Calculated properties

half-Heusler CoVSb by r2SCAN meta-GGA → magnetic moment 0.33 μB/atom; vs measured: saturation moment per atom = 0.06 μB (C1_b half-Heusler)
MoNCl (Pmmn), start: r²SCAN by G0W0@r2SCAN → excited-electron lifetime at 2 eV from one-shot GW 3.6 fs, electron IMFP at 2 eV (G0W0) 0.9 nm, hot-hole lifetime at 2 eV (G0W0) 7.2 fs, G0W0 hole inelastic mean free path at 2 eV 1.2 nm, electron IMFP at 5 eV (G0W0) 0.6 nm